Q: What does r2SCAN meta-GGA give for Y2Be2SiO7 (P-421m)?
A: The r2SCAN-BTE phonon thermal conductivity at 300 K, maximised over all directions is 8.24 W/(m·K).

Task: estimate the r2SCAN+U result for the bismuth iron gallium oxide Bi2FeGaO6 (No. 146).
Answer: formation energy per atom -1.63 eV atom⁻¹

Task: estimate the Boltzmann equation in r2SCAN result for the strontium gallium nitride Sr3Ga3N5 (No. 15).
Answer: wave-like tunneling fraction of the lattice thermal conductivity at 300 K from the Boltzmann transport equation with r2SCAN 20.01 % and mean relative phonon linewidth at 300 K (r2SCAN) 2.1 %

Q: What does r2SCAN+rVV10 give for In2GeTe4 (No. 82)?
A: The volume is 36.1 A^3/atom.